Computed values

formula	space group	case	method	bulk elastic modulus [GPa]	measured
Li4AsH	I41/a	-	PBE+D3	32	-
wurtzite CdTe	P63mc	initial space group Cmc21	r²SCAN	40	CdTe (4-coordinated): bulk modulus 42 GPa
AlBP2	R3m	-	LDA	112	-
ScNbC2	P4/mmm	-	MACE-MPA-0 (machine-learned potential)	228	-